DFT results

Na₅AuO₂Se [P4/mmm]
functional: r2SCAN meta-GGA
EFG tensor eigenvalue Vzz for Au: -53.7 ×10²¹ V/m²
η of the EFG at Au: 0.00
absolute value of eQV_zz/h at the gold nucleus: 710 MHz
highest-frequency Au NQR line: 355 MHz

Hf₂ZrSe₆ [C2/m]
functional: r²SCAN+SOC
remark: The undoped crystal's own electrons and holes change the coefficient by 10 μV/K or more up to 10¹⁸ per cm³ at 600 K and up to 10¹⁹ at 900 K, and the second set's often at heavier doping and lower temperature too. Those values hang on the gap, and on giving electrons and holes the same relaxation time. r2SCAN usually makes a gap too narrow. HSE06 gives these bands a gap of 0.77 eV
intrinsic Seebeck coefficient at 600 K: -4 μV/K

Mg₂SiO₄ (magnesium orthosilicate) [Cmc2₁], P substituting for Si (PSi), in the growth regime where the defect forms most readily
functional: r²SCAN with HSE06 band edges
defect formation energy of the +1 charge state for EF at the valence band edge: -1.75 eV
defect formation energy of the 0 charge state for EF at the valence band edge: 3.21 eV
defect formation energy of the -1 charge state for EF at the valence band edge: 7.54 eV

Ti₅Mn₄Au [P4/mmm]
functional: r2SCAN meta-GGA
energy above the convex hull: 40 meV/atom

Cd₅TeSe₄ [P3m1]
functional: r²SCAN+SOC
remark: The undoped crystal's own electrons and holes change the coefficient by 10 μV/K or more up to 10¹⁹ per cm³ at 600 K and up to 10¹⁹ at 900 K, and the second set's often at heavier doping and lower temperature too. Those values, of which some even have their sign reversed, hang on the gap, and on giving electrons and holes the same relaxation time. r2SCAN usually makes a gap too narrow. HSE06 gives these bands a gap of 0.58 eV
σcc/τ at zero doping and T = 300 K: 0.0078 ×10¹⁸ per Ω m s
σcc/τ at zero doping and T = 600 K: 0.15 ×10¹⁸ per Ω m s
σcc/τ at zero doping and T = 900 K: 0.43 ×10¹⁸ per Ω m s

BaGa4O7 [Pmn21], Cl on O's site, site 4b at 0.13 0.72 0.86, in the growth that favours it most
functional: r²SCAN with HSE06 band edges
remark: further charges may be stable
formation energy for EF in the middle of the band gap: -0.03 eV

amorphous W–Hf–Ni–Si (75 at.% W, 11 at.% Hf, 8 at.% Ni and 6 at.% Si)
functional: r2SCAN meta-GGA
remark: a learned potential made the glass
elastic modulus (E): 176.830 GPa

Sc₅Nb₂C₅ [C2/m]
functional: r2SCAN meta-GGA
resistivity × MFP, worst axis: 41.7 ×10⁻¹⁶ Ω m²

Sn2P2S6 [Pc]
functional: MS2
heat of formation: -0.39 eV atom⁻¹

Ca2V2O7 [C2/m], Mo on V's site, in the growth that favours it most
functional: r²SCAN with HSE06 band edges
formation energy for EF in the middle of the band gap: -0.48 eV

CrPd₆Au [P4/mmm]
functional: r²SCAN+SOC
Cr orbital moment for magnetization along the c axis: 0.007 μ_B
chromium orbital moment m_orb for S ∥ a: 0.018 μ_B

apatite-type Ba₅V₃O₁₂F, antisite F on the O sublattice (F_O), most favourable growth environment for this defect, position 12i, (x, y, z) = (0.09, 0.35, 0.58)
functional: r²SCAN with HSE06 band edges
remark: further charges may be stable
formation energy for EF in the middle of the band gap: 0.07 eV

Y₂AuSn₂ [C2/m], Mössbauer hyperfine parameters of 197Au
functional: r2SCAN meta-GGA
Mössbauer quadrupole splitting of gold: 0.78 mm/s
EFG tensor eigenvalue Vzz for Au: 7.21 ×10²¹ V/m²
η of the EFG at Au: 0.31

cesium silver antimony chloride double perovskite
functional: revTPSS
heat of formation: -1.31 eV atom⁻¹

Cu₂MnSnTe₂Se₂ [C2]
functional: r²SCAN+rVV10
rms vibrational amplitude of copper along a single axis at T = 298 K: 0.141 Å
rms vibrational amplitude of manganese along a single axis at T = 298 K: 0.126 Å
rms vibrational amplitude of tin along a single axis at T = 298 K: 0.110 Å
rms vibrational amplitude of tellurium along a single axis at T = 298 K: 0.113 Å
rms vibrational amplitude of selenium along a single axis at T = 298 K: 0.114 Å

HgMnBr₄ [R3̄m]
functional: r²SCAN+U+rVV10
Curie temperature: 2.7 K

MgGeTeO₆ [P3̄1c], Al substituting for Ge (AlGe), in equilibrium with the competing phases the host would decompose into
functional: r²SCAN with HSE06 band edges
remark: further charges may be stable
formation energy for EF in the middle of the band gap: 1.08 eV

Ca₂Pd₄AuAs₃ [P4̄m2]
functional: r2SCAN meta-GGA
absolute value of eQV_zz/h at the gold nucleus: 57.8 MHz
highest-frequency Au NQR line: 28.9 MHz

Cu₂V₂O₇ (copper(II) pyrovanadate) [C2/c]
functional: r2SCAN meta-GGA
slowest spin-wave velocity vsw: 3.8 km/s

Hf₃N₄ (hafnium(IV) nitride) [C2/m], Ta substituting for Hf (TaHf), most favourable growth environment for this defect, position 4i, (x, y, z) = (0.23, 0, 0.73)
functional: r²SCAN with HSE06 band edges
remark: further charges may be stable
formation energy for EF in the middle of the band gap: -0.82 eV

B1 lithium chloride
functional: SCAN
elastic stiffness c33: 62.1 GPa
elastic stiffness c44: 27.7 GPa
elastic stiffness c66: 27.7 GPa
observed: C44 24.6 GPa (single crystal, 300 K)

AuOsBr₆ [C2/m], Mössbauer hyperfine parameters of 189Os
functional: r²SCAN+rVV10
nuclear quadrupole coupling constant of osmium: 9.12 mm/s
EFG tensor eigenvalue Vzz for Os: 12.8 ×10²¹ V/m²
η of the EFG at Os: 0.26

Tl₂MnSiS₄ [P1̄]
functional: r²SCAN+rVV10
size of the spin moment per manganese atom with spin-orbit interaction included: 4.15 μ_B

double perovskite Sr₂DyNbO₆, vacancy on the Dy sublattice (VDy)
functional: r²SCAN with HSE06 band edges
number of unpaired spins in the 0 charge state (4f electrons not counted): 1
number of unpaired spins in the -1 charge state (4f electrons not counted): 0.00